Compound; Symmetry; Method; G-modulus [GPa]; Young's modulus [GPa]
DyAg5Al7; Imm2; r²SCAN; 55; 140
Pd2CuIn; I4/mmm; r²SCAN; 52; 139
PtAl35N36; P3m1; r²SCAN; 127; 316
RhTaO4; I4_1md; r²SCAN; 94; 250